formula  case  method  remark  result
vacant Si site near the boundary between Si$_4$O$_5$N$_2$ and a Si(001) substrate  3.4 Å deep on the Si side of interface 1, 4 Si bonds at the site  r2SCAN meta-GGA  one site in one model; a nearby site is lower; a lower state of another sort isn't counted; a broken-symmetry spin state; the same calculation in HSE06 missed its lab check  effective U for charge state +1 0.15 eV; effective U for charge state 0 0.62 eV
Ga on As's site near the interface of HfO2 on GaAs(110)  1.1 Å into the GaAs from interface 1, the upper (110) face of GaAs against HfO2, at a site bonded to 3 Ga + 1 Hf  r2SCAN meta-GGA  one site in one model; not converged with the cell's size; the same calculation in HSE06 missed its lab check  effective U for charge state 0 1.05 eV; effective U for charge state -1 0.11 eV
near-interfacial Ga_i defect in an a-HfO$_2$/a-In$_3$GaZn$_2$O$_8$ stack  0.0 Å into the amorphous In3GaZn2O8 from interface 2, bonded to 4 O at charge +3, bonded to 1 Ga + 3 O at charge +1  HSE06 hybrid DFT  one site in one model; includes a wider rearrangement of the stack; not converged with the cell's size; this method missed its lab check  effective U for charge state +2 -1.91 eV
near-interface V_Al in a pseudomorphic Al$_{0.5}$Ga$_{0.5}$N/GaN(0001) heterostructure  1.0 Å from interface 2 into the Al$_{0.5}$Ga$_{0.5}$N facing the N-polar (000$\bar{1}$) face of GaN, bonded to 4 N  HISS  one site in one model; the defect moves or rebonds away from this site; not converged with the cell's size; a broken-symmetry spin state; the same calculation in HSE06 missed its lab check  effective U for charge state +2 -0.92 eV
near-interfacial O_i defect in an a-HfO$_2$/a-InGa$_3$Zn$_2$O$_8$ stack  depth of 0.7 Å in amorphous HfO$_2$ from interface 1, 2 O neighbor(s) in charge state +2, 2 Hf and 2 Zn neighbor(s) in charge state -2  HISS  one site in one model; includes a wider rearrangement of the stack; not converged with the cell's size; the same calculation in HSE06 missed its lab check  effective U for charge state +1 0.07 eV; effective U for charge state 0 1.18 eV; effective U for charge state -1 -0.83 eV
O interstitial in amorphous Ga-Zn-O (Ga:Zn = 5:1)  where the defect of charge 0 is a peroxide species, each O coordinated to Ga and Zn, the first at 1.98 and 2.02 Å, the second at 1.89 and 2.06 Å, respectively  r2SCAN meta-GGA  a learned potential made the glass; not checked against measurements, and a related check on crystals missed; a single hole may be bound too weakly; one site in one model; includes a lasting rearrangement of the glass  U_eff -0.44 eV
oxygen interstitial in low-density a-InGaZnO$_4$ with a density of 5.53 g cm⁻³  where the defect of charge 0 is a peroxide species, each O coordinated to Ga and In, the first at 1.94 and 2.19 Å, the second at 2.02 and 2.14 Å, respectively  r2SCAN meta-GGA  a learned potential made the glass; not checked against measurements, and a related check on crystals missed; a single hole may be bound too weakly; one site in one model  U_eff -0.32 eV
V substituting for Si close to the interface of SiO$_2$ with the polar 4H-SiC surfaces  in 4H-SiC, 1.3 Å from C-face SiO$_2$/4H-SiC(000$\bar{1}$) interface 2, site coordinated by 4 C  HISS  one site in one model; includes a wider rearrangement of the stack; not converged with the cell's size  effective U for charge state -1 2.01 eV; effective U for charge state -2 -0.73 eV
arsenic vacancy near the Al$_2$O$_3$/In$_{0.5}$Ga$_{0.5}$As(110) interface  9.1 Å from interface 2 toward the In$_{0.5}$Ga$_{0.5}$As bulk, bottom (110) In$_{0.5}$Ga$_{0.5}$As/Al$_2$O$_3$ boundary, bonds to 2 Ga + 2 In  HSE06 hybrid DFT  one site in one model; this method missed its lab check  effective U for charge state +2 -0.60 eV; effective U for charge state +1 1.35 eV; effective U for charge state 0 -0.31 eV; effective U for charge state -1 0.70 eV
interstitial-type H defect near the interface of an orthorhombic HfO$_2$(100) layer on non-crystalline SiO$_2$  interface 2, 6.1 Å deep in orthorhombic HfO$_2$, binds 1 O when in charge state +1 and 2 Hf when in charge state -1  TASK  one site in one model; the H stays a proton, with its electrons on the stack's own atoms; its depth differs with its charge; the same calculation in HSE06 missed its lab check  effective U for charge state 0 -3.44 eV
Si vacancy near the interface between SiO$_2$ and relaxed Si$_{0.25}$Ge$_{0.75}$(001)  2.4 Å from interface 1 on the Si$_{0.25}$Ge$_{0.75}$ side, at a site with 2 Ge and 2 Si nearest neighbours  r2SCAN meta-GGA  one site in one model; includes a wider rearrangement of the stack; not converged with the cell's size; the same calculation in HSE06 missed its lab check  effective U for charge state -1 0.27 eV
H interstitial near the interface of SiO$_2$ on Si(001) at −1.5% biaxial strain  amorphous SiO$_2$ layer, 1.4 Å away from interface 1, bonded to 1 silicon when the charge is +1 and to 1 oxygen when it is -1  HISS  one site in one model; its rebonding leaves an atom further out short of a bond; the H stays a proton, with its electrons on the stack's own atoms; the same calculation in HSE06 missed its lab check  effective U for charge state 0 -0.28 eV